Calculated properties

MgTa2N4 (space group P4_12_12, #92)
functional: r2SCAN
ΔH_f: -1.27 eV per atom

Ti3OsIr (space group P4/mmm, #123)
functional: r2SCAN
net magnetization: 0.00 μB/atom

Ti2CoNi3ZnGa (space group R3m)
functional: r2SCAN
shear modulus G: 64 GPa
Young's modulus: 172 GPa

BaAuP (space group P6_3/mmc, #194)
functional: HSEsol
ΔH_f: -1.00 eV per atom

RbNiO2 (space group Cmce, #64)
functional: r2SCAN
volume per atom: 17.0 Å3/atom

CaMnN2 (space group P2_1/c, #14)
functional: r2SCAN
mass density: 3.88 g/cm³
energy above the lowest-energy combination of other phases: 51 meV per atom
E_coh per atom: 4.55 eV per atom

Ca7Ru2O12 (space group R32), transition: Néel
functional: HSE06 fit to orders
Néel temperature in the mean-field approximation from a fit to HSE06 energies of magnetic configurations: 47 K
paramagnetic Curie temperature θ_p by energy-mapping analysis with HSE06: -48 K
magnon bandwidth W from a fit to HSE06 energies of magnetic configurations: 8 meV
magnon speed from a fit to HSE06 energies of magnetic configurations: 4.2 km s⁻¹

NaCa6Ni3O12 (space group C2, #5)
functional: r2SCAN+U
volume per atom: 11.4 Å3/atom